Calculated properties

4H-SiC (P63mc) with Sn on 2.78% of the C sites (1.3×10²¹ cm⁻³), periodic array of neutral dopants, site beside 4 Si (hexagonal), at the undoped r2SCAN lattice, site symmetry 3m, no spin-orbit coupling by HSE06 on r²SCAN geometries (remark: not checked against measurements; another form is close in energy, and other methods may prefer it; the valence band edge is ill-defined) => calculated mean energy of the second-lowest Sn p level in the gap (above the valence band edge) 0.510 eV, calculated bottom of the second-lowest Sn p level in the gap (above the valence band edge) 0.400 eV, calculated top of the second-lowest Sn p level in the gap (above the valence band edge) 0.540 eV, filling of the second-lowest Sn p level in the gap 100 %, share on Sn of the second-lowest Sn p level in the gap 33 %